Computed values

| Crystal | Symmetry | System | measured | Functional | Result |
|---|---|---|---|---|---|
| rhombohedral ZnNi<sub>5</sub> | R32 | - | - | LDA | density of states within about 0.2 eV of the Fermi level 1.682 states/eV per atom; spin polarisation near the Fermi level -64.11 %; largest spin moment on one atom 0.377 μB |
| Zr2Ir2Zn | P4/mbm | - | - | MACE-MPA-0 (machine-learned potential) | volume 18.3 Å³/atom |
| tetragonal bismuth ferrite | P4mm | under uniaxial strain of -1.5% in the [100] direction | BiFeO3 (perovskite): saturation moment per atom 0.01 μB (in a saturating field, 5 K, weak ferromagnetism of canted antiferromagnet, epitaxial film, SQUID magnetometry) | rev-vdW-DF2 | net magnetic moment 0.00 μB/atom |
| tetragonal ScZrTaO<sub>6</sub> | P4<sub>2</sub>nm | P = 10 GPa | - | DD-RSH-CAM | calculated band gap 6.01 eV |